- amorphous SiO₂ with 4.1 OH/nm², reaction O-H* + Mo(NMe2)4 → O-Mo(NMe2)3* + HNMe2 (Mo(NMe2)4 = tetrakis(dimethylamido)molybdenum) at a full inhibitor layer of acetic acid (bound by AcOH + OH* → C2H3O2* + H2O; 3.4 per nm²), lateral cell area: 1.45 nm²: r2SCAN+rVV10 (remark: not checked against measurements; one patch of a glass that a learned potential made; the slab has a lower form) reaction energy from the separated reactants to the adsorbed products -0.53 eV, reaction energy including product desorption, relative to the separated reactants -0.12 eV
- clean ruthenium (0001) surface, reaction BuCN → C5H8N* + H* (by C-H scission; BuCN = pentanenitrile), lateral cell area: 1.01 nm²: rev-vdW-DF2//r2SCAN+rVV10 (remark: not checked against measurements) reaction energy from the separated reactants to the adsorbed products -1.96 eV
- dissociation of adsorbed BCl₃ into adsorbed BCl₂ and Cl on Mo(111): optB88-vdW//rev-vdW-DF2 (remark: not checked against measurements) ΔE of reaction with adsorbates at infinite separation -0.46 eV
- the reaction N2H4* → NH2NH* + H* on Ir(111) precovered with 1.2 (MeCp) per nm², 1.61 nm² cell: rev-vdW-DF2 (remark: not checked against measurements) ΔE of reaction with adsorbates at infinite separation -0.22 eV